Computed values

Sr3Pb2Ti6SnO18 [#38] by DFT-r2SCAN → shear modulus 39 GPa, Young's modulus 99 GPa
Cu2CdSiTeSe3 [#8] by DFT-r2SCAN → shear modulus 25 GPa, Young's modulus 67 GPa